Calculated properties

IrCoPtAl (space group P4mm), (110) surface, 5.9 Å film by SCAN+rVV10 -> total magnetic moment per atom 0.62 Bohr magnetons per atom
LaIrGeN, (100) slab, ~10 Å thick, indexed on the ordered crystal's axes, outermost Ir replaced by Co by HSE06 (remark: doubtful: the cells may be in different spin or electronic states, so their differences needn't come from the stated change) -> total magnetic moment per atom 0.12 Bohr magnetons per atom
trirutile-type nickel tantalate(100) surface, film 7.1 angstroms in thickness by HSE06 -> total magnetic moment per atom 0.22 Bohr magnetons per atom
CoNiCu3(11-20) surface (space group R3m), film 3.7 angstroms in thickness by HSE06 -> total magnetic moment per atom 0.58 Bohr magnetons per atom